First-principles data

pyrite-type RuS2 in #205, nitrogen substitutional on sulfur, 1 of 16 replaced by r²SCAN -> cell length a 5.589 Å, average bond length at the dopant site (4 nearest neighbors) 2.182 Å, per-atom volume change ΔV/V0 -2.213 %
Rb2MoO2S2 in #15 by HSE06 -> cell length a 11.92 Å, lattice parameter b 7.350 Å, unit cell dimension c 10.34 Å, crystallographic density Dx 3.187 g cm⁻³, mean distance to the closest neighbouring atom 2.220 Å, lattice angle β of the conventional cell 123.4 degrees
RuIn3, film with its surfaces parallel to the (100) planes, ca. 10 Å thick by GGA-PBEsol -> cell length a 6.983 Å, lattice parameter b 7.235 Å, mean distance to the closest neighbouring atom 2.656 Å, thickness t measured between outermost atomic centres 8.858 Å
ADP (H6PNO4) in #122, germanium substitutional on phosphorus, 1 of 4 replaced by r²SCAN -> cell length a 7.533 Å, unit cell dimension c 7.651 Å, average bond length at the dopant site (4 nearest neighbors) 1.754 Å, per-atom volume change ΔV/V0 5.718 %
Ti8N4O in P-4m2 by r²SCAN -> cell length a 4.191 Å, unit cell dimension c 8.515 Å
MnAl in #123, bismuth substitutional on manganese, doped with 6.25% bismuth by GGA-PBEsol -> cell length a 2.724 Å, unit cell dimension c 3.597 Å, average bond length at the dopant site (12 nearest neighbors) 2.786 Å, per-atom volume change ΔV/V0 4.789 %
LaP2 in Cc, Ba substituting for La (site 3 of 4), 1 in 8 by r²SCAN -> cell length a 12.70 Å, lattice parameter b 14.09 Å, unit cell dimension c 8.939 Å, average bond length at the dopant site (10 nearest neighbors) 3.234 Å, per-atom volume change ΔV/V0 2.343 %
SrNiSi2 in #166, arsenic substitutional on silicon, 1 of 16 replaced by r²SCAN -> cell length a 3.911 Å, unit cell dimension c 17.20 Å, average bond length at the dopant site (6 nearest neighbors) 2.566 Å, per-atom volume change ΔV/V0 0.242 %
MnCoSe2 in P-4m2 by rVV10 (remark: doubtful) -> cell length a 3.766 Å, unit cell dimension c 5.570 Å, crystallographic density Dx 5.712 g cm⁻³, mean distance to the closest neighbouring atom 2.391 Å, mean interlayer distance 5.570 Å
rhombohedral KNbO3 in R3m, Ta substituting for K, 1 in 7 by r²SCAN -> cell length a 5.687 Å, unit cell dimension c 6.990 Å, per-atom volume change ΔV/V0 1.000 %
Li7TaO6 in R3, Ge substituting for Li (site 1 of 3), 1 in 14 by r²SCAN -> cell length a 5.612 Å, unit cell dimension c 14.88 Å, average bond length at the dopant site (3 nearest neighbors) 1.975 Å, per-atom volume change ΔV/V0 5.862 %
HfRhCoIn in #119, iron substitutional on cobalt, 1 of 8 replaced by r²SCAN -> cell length a 4.503 Å, unit cell dimension c 6.357 Å, average bond length at the dopant site (8 nearest neighbors) 2.752 Å, per-atom volume change ΔV/V0 0.062 %